compound, case, theory, remark, result
o-Hf₀.₅Zr₀.₅O₂(100)/a-SiO₂ heterostructure, Si atom (bonded to 4 O at 1.56 to 1.69 Å; 2.9 Å from the defect's centre; 1.0 Å into the amorphous SiO2 from the interface) at an O vacancy with added Cl (charge +1; 0.1 Å into the amorphous SiO2 from the interface) in a stack, HSE06 ΔSCF, atoms' shifts narrowly missed their lab check; one small model of the interface; the alloy is an ordered stand-in; the frozen core made Si's shifts 12% too large in test molecules, core-level Si 2p binding-energy shift (relative to the mean line inside the amorphous SiO2 without the defect) 0.45 eV
SiO₂ film on Si₃N₄, added Si atom (bonded to 4 N at 1.71 to 1.80 Å; 6.8 Å into the amorphous Si3N4 from the interface) at interstitial Si (charge +2; 6.8 Å into the amorphous Si3N4 from the interface) in a stack, HSE06 ΔSCF, atoms' shifts narrowly missed their lab check; one small model of the interface; includes a wider rearrangement of the stack; a bond of the stack has broken; the frozen core made Si's shifts 12% too large in test molecules; not converged with the cell's size, core-level Si 2p binding-energy shift (relative to the mean line inside the amorphous Si3N4 without the defect) 1.06 eV
SiO₂-covered Si(110), Si atom (bonded to 3 Si at 2.35 to 2.41 Å; 2.1 Å from the defect's centre; 8.7 Å into the Si from the interface) at a Si vacancy (charge -1; spin moment 1 μB; 8.6 Å into the Si from the interface) in a stack, PBEsol ΔSCF on HSE06 geometries, atoms' shifts narrowly missed their lab check; one small model of the interface; the mean of any spin-split line; the frozen core made Si's shifts 12% too large in test molecules, core-level Si 2p binding-energy shift (relative to the mean line inside the Si without the defect) -0.81 eV
Si4O5N2 on Si(001), Si atom (bonded to 2 O at 1.62 to 1.64 Å and 2 N at 1.70 to 1.78 Å; bonded to the added O; 3.5 Å into the amorphous Si4O5N2 from the interface) at an N dangling bond (backed by two Si) with O in place of the N (charge 0; 3.6 Å into the amorphous Si4O5N2 from the interface) in a stack, PBEsol ΔSCF on HSE06 geometries, atoms' shifts narrowly missed their lab check; one small model of the interface; the frozen core made Si's shifts 12% too large in test molecules; includes this model's interface dipole, core-level Si 2p binding-energy shift (relative to the mean line inside the Si without the defect) 2.91 eV; initial-state part of the Si 2p shift (relative to the mean line inside the Si without the defect) 1.18 eV; final-state (screening) part of the Si 2p shift (relative to the mean line inside the Si without the defect) 1.73 eV
nitrided SiO2 on the polar faces of 4H-SiC, "Si atom (bonded to 2 O at 1.64 to 1.66 Å, 1 C at 2.00 Å and 1 Si at 2.53 Å; 1.4 Å from the defect's centre; 1.3 Å into the amorphous SiO2 from the interface at the C face (000-1) of 4H-SiC) at an O vacancy (charge 0; 1.5 Å into the amorphous SiO2 from the interface at the C face (000-1) of 4H-SiC) in a stack", r²SCAN ΔSCF on HSE06 geometries, atoms' shifts narrowly missed their lab check; one small model of the interface; the frozen core made Si's shifts 12% too large in test molecules; includes this model's interface dipole, core-level Si 2p binding-energy shift (relative to the mean line inside the 4H-SiC without the defect) 1.54 eV
SiO₂ on strained Si₀.₇₅Ge₀.₂₅(001) lattice-matched in plane to Si, Si atom (bonded to 3 Si at 2.32 to 2.36 Å and 1 Ge at 2.39 Å; 3.8 Å from the defect's centre; 7.8 Å into the Si0.75Ge0.25 from the interface) at a Ge vacancy (charge -1; spin moment 1 μB; 7.7 Å into the Si0.75Ge0.25 from the interface) in a stack, HSE06 ΔSCF, atoms' shifts narrowly missed their lab check; one small model of the interface; the alloy is an ordered stand-in; the mean of any spin-split line; the frozen core made Si's shifts 12% too large in test molecules, core-level Si 2p binding-energy shift (relative to the same atom without the defect) -0.55 eV